DFT results

WAl5 in P6_322, (20-21) facet by DFT (r2SCAN) → surface energy 1.72 J/m²
Rb2HgSe2 in Pbam, (110) surface by r2SCAN+rVV10 → surface energy 0.26 J/m²
scheelite-type yttrium vanadate, (001) facet by DFT (r2SCAN) → surface energy 0.84 J/m²
Ti6Pd7Al16 in Fm-3m, (110) surface by DFT (r2SCAN) → surface energy 1.64 J/m²
ScNiRu in Imma, (001) surface, no spin by DFT (r2SCAN) → surface energy 2.14 J/m²
Zr3SiC2 in P6_3/mmc, (10-10) facet by DFT (r2SCAN) → surface energy 1.84 J/m²
ScNi4Zn in F-43m, (331) facet, without spin polarization by RPBE → surface energy 1.73 J/m²
LaAl4 in I4/mmm, (112) facet by DFT (r2SCAN) → surface energy 0.77 J/m²
Bi3GeS6 in Cmc21, (201) surface by r2SCAN+rVV10 → surface energy 0.28 J/m²
Ag4SnSe5 in P2_1/c, (100) facet by r2SCAN+rVV10 (remark: perhaps lowered by a distortion) → surface energy 0.41 J/m²
CeIrGe in Pnma, (201) surface by DFT (r2SCAN) (remark: perhaps lowered by a distortion) → surface energy 1.17 J/m²
Ag2HgGeS4 in Pc, (100) facet by DFT (r2SCAN) → surface energy 0.33 J/m²
PrPdHg5 in P4/mmm, (001) facet by DFT (r2SCAN) → surface energy 0.59 J/m²
Mn2Al13 in P-1, (011) surface by DFT (r2SCAN) → surface energy 1.17 J/m²
tetragonal pentavanadium trisilicide, (100) facet by DFT (r2SCAN) → surface energy 2.72 J/m²
HfMoAl in Cmcm, (201) facet by DFT (r2SCAN) → surface energy 2.37 J/m²